First-principles data

At the PBE0-D3(BJ) level, gaseous IrCp(C2H4)2 shows a dipole moment of 1.59 D, a HOMO energy of -5.93 eV, a calculated HOMO-LUMO gap of 5.77 eV, a zero-point energy of 509.7 kJ/mol, a standard entropy at 298 K of 421 J/(mol K) and a harmonic wavenumber of the strongest infrared band of 3116 cm-1.